According to SOGGA, a neutral V_Ir center (next to 9 Ir and 3 Zn) in Ir3Zn [P-6m2, hexagonal] (supercell of 36 atoms, under iridium-rich conditions) (remark: doubtful: it includes the strain energy of another functional's geometry) has an energy of formation of 2.1 eV.
At the rMS-RPBEl level, a neutral V_Pd center in Y2RhPd [P4/mmm, tetragonal] (32-atom supercell, referenced to the pure elements) (remark: doubtful: it includes the strain energy of another functional's geometry) shows an energy of formation of 1.8 eV.
According to HSE06, a neutral V_Ge center (next to 2 Ni, 4 Pt and 2 Ru) in RuPt4NiGe4 [Amm2, orthorhombic] (30-atom supercell, referenced to the pure elements) (remark: doubtful: it includes the strain energy of another functional's geometry) has an energy of formation of 2.2 eV.
According to r2SCAN+rVV10, a neutral V_Te center (site 1 of 2) in W3Se2Te4 [P-6m2, hexagonal] (36-atom supercell, referenced to the pure elements) has an energy of formation of 2.5 eV.
At the PET-OMat-S (machine-learned potential) level, a neutral V_Mn center (next to 4 Mn and 8 Pd) in Mn3Pd4Zn [I4/mmm, tetragonal] (32-atom supercell, referenced to the pure elements) shows an energy of formation of 1.0 eV.
At the rMS-RPBEl level, a neutral V_Zn center in Nb2Zn3Ga [R-3m, rhombohedral] (24-atom supercell, referenced to the pure elements) (remark: doubtful: it includes the strain energy of another functional's geometry) shows an energy of formation of 1.7 eV.
According to OFR2, a neutral V_Se center (next to 3 Cd and 1 Pb) in PbCd3Se3Te [Pmm2, orthorhombic] (32-atom supercell, referenced to the pure elements) (remark: doubtful: it includes the strain energy of another functional's geometry) has an energy of formation of 2.7 eV.
According to GAM, a neutral Y_Co center in Mg3Y2Co2 [Cmmm, orthorhombic] (35-atom supercell, referenced to the pure elements) (remark: doubtful: it includes the strain energy of another functional's geometry) has an energy of formation of 0.4 eV.